| Crystal | System | Functional | Remark | Result |
|---|---|---|---|---|
| hydrogenated amorphous silicon carbonitride (a-SiCN:H, 21 at.% H, Si$_{46}$N$_{32}$C$_{26}$H$_{28}$ cell) | reaction Si-C + NH3 → Si-NH2 + H-C of one molecule with one Si-C bond, at one 1.91 Å bond picked for a low product, with the attacked Si bonded to 2 N and 2 C, and the leaving C to 1 H and 3 Si at angles of 84°, 114° and 122° to the bond | PBE0-D3(BJ) on r²SCAN+rVV10 geometries | the glass is a bond-switching model; this glass's gap and easiest reactions may be those of defects | theoretical E$_{LUMO}$ − E$_{HOMO}$ at Γ for the starting cell without the molecule 3.19 eV; theoretical zone-center band gap of the supercell with the intact molecule next to the reaction site 3.10 eV; theoretical Γ-point band gap of the cell at the transition state 2.77 eV; theoretical E$_g$ (supercell, Γ, product state) 3.33 eV |
| a 6-atom Zn cluster on Ru(0001) | lowest form found, unreacted with the surface | r²SCAN+rVV10 | this method missed its lab check; a larger cell may hold a lower, longer shape; the program warned about an electronic state | cluster binding energy per atom vs. separated adatoms on the surface (positive = bound) 0.16 eV; energy required to detach a single atom from the cluster onto the bare surface as an isolated adatom 0.37 eV |